DFT results

Q: What does r2SCAN give for LaIrGeO (P4/nmm, #129)?
A: The total magnetic moment per atom is 0.00 μB per atom.

Q: What does r2SCAN+rVV10 give for PdGeS3 (C2/m, #12)?
A: The total magnetic moment per atom is 0.00 μB per atom.

Q: What does r2SCAN give for TiCu2P (Cmcm, #63)?
A: The total magnetic moment per atom is 0.00 μB per atom.

Q: What does r2SCAN give for LiPt (Pm-3m)?
A: The total magnetic moment per atom is 0.00 μB per atom.

Task: estimate the r2SCAN+rVV10 result for Cs2O (Pnnm, #58).
Answer: total magnetic moment per atom 0.00 μB per atom

Task: estimate the r2SCAN result for In5Sn3 (P2_1/m, #11).
Answer: total magnetic moment per atom 0.00 μB per atom

Task: estimate the r2SCAN result for Na3Au3Bi2 (P-3m1).
Answer: total magnetic moment per atom 0.00 μB per atom

Task: estimate the r2SCAN result for Y2ScB2N3 (Cmmm).
Answer: total magnetic moment per atom 0.00 μB per atom

Task: estimate the r2SCAN+rVV10 result for CaBCl5 (Cm, #8).
Answer: total magnetic moment per atom 0.00 μB per atom

Q: What does r2SCAN give for Hf3Rh3Ge2Si (P-62m)?
A: The total magnetic moment per atom is 0.00 μB per atom.

Task: estimate the HSE06 result for RaPbF4 (Cm, #8).
Answer: total magnetic moment per atom 0.00 μB per atom

Q: What does r2SCAN+rVV10 give for Cu6W5S10I6 (P1, #1)?
A: The total magnetic moment per atom is 0.00 μB per atom.

Q: What does r2SCAN+D4 give for SbAsO2F2 (P-1)?
A: The total magnetic moment per atom is 0.00 μB per atom.

Task: estimate the r2SCAN+rVV10 result for La2SiBr2 (P21/m).
Answer: total magnetic moment per atom 0.00 μB per atom

Q: What does r2SCAN give for Rh3BiH (Pm-3m, #221)?
A: The total magnetic moment per atom is 0.00 μB per atom.

Q: What does rev-vdW-DF2 give for BaSr2Bi4I2 (I4/mmm, #139)?
A: The total magnetic moment per atom is 0.00 μB per atom.

Task: estimate the r2SCAN+rVV10 result for PdGeSe (Pmn21).
Answer: total magnetic moment per atom 0.00 μB per atom

Q: What does r2SCAN+rVV10 give for CaMg3Ni2H8 (C2/c, #15)?
A: The total magnetic moment per atom is 0.00 μB per atom.

Task: estimate the r2SCAN result for MgRhH (Pmma, #51).
Answer: total magnetic moment per atom 0.00 μB per atom

Q: What does r2SCAN give for KBaAu4 (P6/mmm, #191)?
A: The total magnetic moment per atom is 0.00 μB per atom.

Q: What does r2SCAN+rVV10 give for MgS2 (Pnnm, #58)?
A: The total magnetic moment per atom is 0.00 μB per atom.

Q: What does r2SCAN give for YAgSe2 (P-42_1m, #113)?
A: The total magnetic moment per atom is 0.00 μB per atom.

Task: estimate the r2SCAN result for ThPt3B (P4mm, #99).
Answer: total magnetic moment per atom 0.00 μB per atom

Q: What does r2SCAN give for Ca3Rh4Sn4 (I-43m, #217)?
A: The total magnetic moment per atom is 0.00 μB per atom.

Q: What does r2SCAN give for ThPt2 (I4/mmm)?
A: The total magnetic moment per atom is 0.00 μB per atom.

Q: What does r2SCAN+rVV10 give for Cd(NO3)Br (Cc, #9)?
A: The total magnetic moment per atom is 0.00 μB per atom.

Task: estimate the r2SCAN result for Zn2Ti3O8 (R-3m, #166).
Answer: total magnetic moment per atom 0.00 μB per atom

Q: What does r2SCAN give for SrPd2Zn3 (P6/mmm)?
A: The total magnetic moment per atom is 0.00 μB per atom.

Task: estimate the HSE06 result for TlHgI (P4/nmm).
Answer: total magnetic moment per atom 0.00 μB per atom

Task: estimate the r2SCAN result for Mg(SCN)2 (Pm).
Answer: total magnetic moment per atom 0.00 μB per atom

Q: What does r2SCAN give for Mg4Pd5As4 (P-43m, #215)?
A: The total magnetic moment per atom is 0.00 μB per atom.

Q: What does r2SCAN+rVV10 give for Ca2Zn2Br (P6_3/mmc, #194)?
A: The total magnetic moment per atom is 0.00 μB per atom.